Computed values

With HSE06-D3(BJ)//r²SCAN+rVV10, we obtain for the reaction H2S → SH* + H* (dissociative adsorption) on bare amorphous InGaZnO4 (1.16 nm² cell) (remark: one patch of a glass that a learned potential made) a calculated gap of the thin slab with its surface states (before the step) of 2.99 eV, a highest occupied level of the slab (before the step, relative to vacuum) of -8.02 eV, a lowest unoccupied level of the slab (before the step, relative to vacuum) of -5.03 eV and a calculated gap of the thin slab with its surface states (with the products adsorbed) of 2.95 eV. Calculations on the etch step (*Si)2(*SiCl)SiCl + NH3(g) → (*Si)2(*SiCl)Si(NH2) + HCl(g) (NH3 replacing Cl) on Si(100)(2×1) with two Cl atoms per dimer (one on each Si) (simulation cell of 1.18 nm²) with HSE06-D3(BJ)//r²SCAN+rVV10 (remark: its k-points omit Γ, so the gap may be too wide; the saddle covers only a later part of the step) yield a calculated gap of the thin slab with its surface states (at the transition state) of 1.96 eV. Calculations on the etch step (*O)3Si(CH3) + H2O(g) → (*O)2Si(CH3)(OH) + *OH (H2O breaking the Si-O back bond) on amorphous SiO2 functionalized with Si-CH3 at 4.1 groups per nm² (Si site with initial Si-O bond lengths of 1.62, 1.64 and 1.67 Å and Si-C of 1.85 Å, cleavage of the 1.62 Å bond, 1.45 nm² surface cell) with HSE06-D3(BJ)//r²SCAN+rVV10 (remark: one patch of a glass that a learned potential made; one site of one small amorphous model) yield a calculated gap of the thin slab with its surface states (before the step) of 6.96 eV, a highest occupied level of the slab (before the step, relative to vacuum) of -7.94 eV, a lowest unoccupied level of the slab (before the step, relative to vacuum) of -0.98 eV and a calculated gap of the thin slab with its surface states (at the transition state) of 6.88 eV. With r²SCAN+rVV10, we obtain for a neutral N atom on Si's site in H-covered Si(001)-2×1 (2.36 nm² cell) (remark: includes a rearrangement of the surface; its k-points omit Γ, so the gap may be too wide) a calculated gap of the thin slab with its surface states (with N in the ninth atomic layer) of 0.84 eV. Calculations on the etch step (*Ge)GeF3 + HF(g) → *GeH + GeF4(g) (HF breaking the last Ge-Ge back bond; once the site has reacted with 2 HF) on Ge(100)(2×1) with two H atoms per dimer (one on each Ge) (simulation cell of 1.28 nm²) with r²SCAN+rVV10 (remark: its k-points omit Γ, so the gap may be too wide) yield a calculated gap of the thin slab with its surface states (before the step) of 1.48 eV and a calculated gap of the thin slab with its surface states (at the transition state) of 1.35 eV. Calculations on the reaction O-H* + SiMe3(NMe2) → O-SiMe3* + HNMe2 (first ligand exchange) on hydroxylated monoclinic HfO2(-111), with 2.3 terminal OH, 2.3 bridging OH and 2.3 H2O per nm² (in-plane supercell area of 1.31 nm²) with HSE06-D3(BJ)//r²SCAN+rVV10 yield a calculated gap of the thin slab with its surface states (before the step) of 5.84 eV, a highest occupied level of the slab (before the step, relative to vacuum) of -7.30 eV, a lowest unoccupied level of the slab (before the step, relative to vacuum) of -1.46 eV, a calculated gap of the thin slab with its surface states (at the transition state) of 5.65 eV, a calculated gap of the thin slab with its surface states (after the step, with any gaseous product gone) of 5.80 eV and a highest occupied level of the slab (after the step, with any gaseous product gone, relative to vacuum) of -7.02 eV. Calculations on the etch step (*N)SnF3 + HF(g) + H2O(g) → *NH + H2O(g) + SnF4(g) (HF breaking the last Sn-N back bond, with H2O as the proton's relay; once the site has reacted with 2 HF; Sn in place of the reacting Si atom; the site also has a dative bond to *NH; the site also has a dative bond to *NH2) on β-Si3N4(0001) surface with 6.0 NH2 groups and 6.0 NH groups per nm² (simulation cell of 1.50 nm²) with HSE06-D3(BJ)//r²SCAN+rVV10 yield a calculated gap of the thin slab with its surface states (before the step) of 4.84 eV, a highest occupied level of the slab (before the step, relative to vacuum) of -5.92 eV, a lowest unoccupied level of the slab (before the step, relative to vacuum) of -1.08 eV, a calculated gap of the thin slab with its surface states (after the step, with any gaseous product gone) of 4.35 eV, a highest occupied level of the slab (after the step, with any gaseous product gone, relative to vacuum) of -5.14 eV and a lowest unoccupied level of the slab (after the step, with any gaseous product gone, relative to vacuum) of -0.79 eV. With r²SCAN+rVV10, we obtain for the etch step *NH + HBr(g) → Br (held as an anion, near the surface but with no covalent bond to it) + *NH-H (HBr splitting its H-Br bond) on GaN(10-10) passivated with a single OH on every outermost Ga and a single H on every outermost N (simulation cell of 0.99 nm²) a calculated gap of the thin slab with its surface states (before the step) of 2.88 eV. With HSE06-D3(BJ)//r²SCAN+rVV10, we obtain for the etch step COF2(g) → COF (on 1 Al and 1 N) + F (on 1 Al) (COF2 breaking its C-F bond) on bare AlN(10-10) slab (simulation cell of 0.93 nm²) a calculated gap of the thin slab with its surface states (before the step) of 3.89 eV, a highest occupied level of the slab (before the step, relative to vacuum) of -6.34 eV, a lowest unoccupied level of the slab (before the step, relative to vacuum) of -2.45 eV and a calculated gap of the thin slab with its surface states (with the products adsorbed) of 3.98 eV. Calculations on the reaction P2(g) → P2* (adsorption of a growth species) on clean GaP(001)-2×4 with mixed dimers (in-plane supercell area of 2.36 nm²) with HSE06-D3(BJ)//r²SCAN+rVV10 (remark: a bond of the slab itself opens; its k-points omit Γ, so the gap may be too wide) yield a calculated gap of the thin slab with its surface states (before adsorption) of 1.93 eV, a highest occupied level of the slab (before adsorption, relative to vacuum) of -5.06 eV, a lowest unoccupied level of the slab (before adsorption, relative to vacuum) of -3.12 eV, a calculated gap of the thin slab with its surface states (with the molecule adsorbed) of 1.79 eV, a highest occupied level of the slab (with the molecule adsorbed, relative to vacuum) of -5.13 eV and a lowest unoccupied level of the slab (with the molecule adsorbed, relative to vacuum) of -3.34 eV. Calculations on the reaction InCH3(g) → InCH3* (adsorption of a growth species) on clean Si(001)-2×1, with its top layer of Ge (2.36 nm² cell) with r²SCAN+rVV10 (remark: its k-points omit Γ, so the gap may be too wide) yield a calculated gap of the thin slab with its surface states (before adsorption) of 0.88 eV and a calculated gap of the thin slab with its surface states (with the molecule adsorbed) of 0.85 eV. With r²SCAN+rVV10, we obtain for the reaction N (adatom) + Ge (top layer) → N (top layer) + Ge (adatom) (incorporation of an adatom) on clean Si(001)-2×1, with its top layer of Ge (in-plane supercell area of 2.36 nm²) (remark: its k-points omit Γ, so the gap may be too wide) a calculated gap of the thin slab with its surface states (with N as an adatom) of 0.35 eV and a calculated gap of the thin slab with its surface states (with N in the top layer, and the Ge atom that it displaced as an adatom nearby) of 0.67 eV. With r²SCAN+rVV10, we obtain for the etch step Cl2(g) → Cl (held as an anion, near the surface but with no covalent bond to it) + Cl (on 3 Mo) (Cl2 breaking its Cl-Cl bond) on monolayer MoS2, with one top S in 16 missing (simulation cell of 1.40 nm²) (remark: its k-points omit Γ, so the gap may be too wide) a calculated gap of the thin slab with its surface states (before the step) of 1.22 eV and a calculated gap of the thin slab with its surface states (with the products adsorbed) of 1.17 eV. With r²SCAN+rVV10, we obtain for a neutral Sn atom on Si's site in hydrogen-terminated Si(001)-2×1 surface with an in-plane strain of −3.0% (in-plane supercell area of 2.22 nm²) (remark: its k-points omit Γ, so the gap may be too wide) a calculated gap of the thin slab with its surface states (with Sn in the top atomic layer) of 1.14 eV and a calculated gap of the thin slab with its surface states (with Sn in the second atomic layer) of 1.14 eV. Calculations on a neutral Sb atom on Si's site in H-covered Si(001)-2×1, strained by −3.0% in its plane (2.22 nm² cell) with HSE06-D3(BJ)//r²SCAN+rVV10 (remark: a state is metallic, and so sensitive to the k-mesh; its electronic state is in doubt; its k-points omit Γ, so the gap may be too wide) yield a calculated gap of the thin slab with its surface states (with Sb in the sixth atomic layer) of 0.05 eV and a calculated gap of the thin slab with its surface states (with Sb in the ninth atomic layer) of 0.05 eV. Calculations on the etch step *AlCl + HCl(g) → *AlCl-Cl + H (on 1 Cl) (HCl splitting its H-Cl bond) on chlorinated α-Al2O3(0001), with 5.1 terminal Cl and 5.1 bridging OH per nm² (1.37 nm² cell) with HSE06-D3(BJ)//r²SCAN+rVV10 yield a calculated gap of the thin slab with its surface states (before the step) of 6.88 eV, a highest occupied level of the slab (before the step, relative to vacuum) of -9.46 eV, a lowest unoccupied level of the slab (before the step, relative to vacuum) of -2.58 eV and a calculated gap of the thin slab with its surface states (at the transition state) of 6.87 eV. With r²SCAN+rVV10, we obtain for the etch step (*NH)2(*O)Si(OH) + H2O(g) → (*NH)(*O)Si(OH)2 + *NH2 (H2O breaking the Si-N back bond) on a-Si2N2O (1.7 NH2 nm⁻², 3.4 OH nm⁻², 3.4 NH nm⁻²) (site: Si, initial bonds: O 1.62 Å, O 1.66 Å, N 1.70 Å, N 1.73 Å, bond broken: 1.73 Å, cell area: 1.18 nm²) (remark: one patch of a glass that a learned potential made; one site of one small amorphous model; the surface is metastable, as it has a lower form) a calculated gap of the thin slab with its surface states (before the step) of 4.44 eV. With HSE06-D3(BJ)//r²SCAN+rVV10, we obtain for a neutral P atom on N's site in clean AlN(11-20) (1.07 nm² cell) (remark: its k-points omit Γ, so the gap may be too wide) a calculated gap of the thin slab with its surface states (with P in the fifth atomic layer) of 4.20 eV, a highest occupied level of the slab (with P in the fifth atomic layer, relative to vacuum) of -6.05 eV and a lowest unoccupied level of the slab (with P in the fifth atomic layer, relative to vacuum) of -1.84 eV. Calculations on the reaction O-H* + Hf(NEtMe)4 → O-Hf(NEtMe)3* + HNEtMe (first ligand exchange) on hydroxylated monoclinic ZrO2(001), with 7.5 bridging OH per nm² (1.07 nm² cell) with HSE06-D3(BJ)//r²SCAN+rVV10 yield a calculated gap of the thin slab with its surface states (before the step) of 5.52 eV, a highest occupied level of the slab (before the step, relative to vacuum) of -7.86 eV, a lowest unoccupied level of the slab (before the step, relative to vacuum) of -2.34 eV, a calculated gap of the thin slab with its surface states (after the step, with any gaseous product gone) of 3.90 eV, a highest occupied level of the slab (after the step, with any gaseous product gone, relative to vacuum) of -5.48 eV and a lowest unoccupied level of the slab (after the step, with any gaseous product gone, relative to vacuum) of -1.57 eV.